Simulation summary

B3LYP-D4/C-PCM run on the first transition state in the aqueous cleavage of the Ge-F bond of Ge(OH)3-F by F⁻, 3 further explicit waters, etchant at 1 mol/L, associative path; at this point: Ge-F forms finished: Ge–F_LG distance (LG: leaving group) = 1.781 Å, magnitude of the imaginary wavenumber = 105 cm-1, Ge···F distance for the bond being formed = 2.649 Å, angle between the forming bond and the leaving-group bond = 167 deg